r2SCAN+rVV10 gives C17H13NOS2 (space group P-1) an electron density of states mass of 5.2 m_e, an effective density of conduction states at 300 K of 3e+20 per cm³, a distance to the next conduction band of 0.19 eV, a hole mass of 3.6 m_e, a hole density of states mass of 4.5 m_e and an effective density of valence states at 300 K of 2.4e+20 per cm³.